First-principles data

Compound, Symmetry, System, Method, Remark, Result
Co3Se4O10Cl2, C2/m, -, PBEsol, -, computed ε(lowest unoccupied) − ε(highest occupied) 0.065 eV
orthorhombic InAlSe3, Cmc21, -, rev-vdW-DF2, -, volume per atom 26.0 Å3/atom
ScAu3, Pmmn, "(100) surface, 9.6 Å film", PBEsol, -, E_vac − E_F 4.54 eV
tetragonal SrHfO3, I4/mcm, "Mg substituting for Hf, 1 in 8", HSE06, doubtful: it includes the strain energy of another functional's geometry, ΔE_sub 9.76 eV
monoclinic BiSb5Se6Te3, Cm, -, r²SCAN+D3(BJ), -, average interlayer distance d 9.865 Å
tetragonal HfCo2B2(100), I4/mmm, 3.4 Å film, PBEsol, -, E_vac − E_F 4.35 eV
monoclinic GeSi5(001), P2/c, "12.3 Å film, hydrogen-capped", optB88-vdW, doubtful: it includes the strain energy of another functional's geometry, surface energy referenced to the bulk and molecular H2 0.350 J m⁻²
orthorhombic ordered CdS0.6Se0.4, Imm2, -, HSE06, -, computed bandgap energy 1.67 eV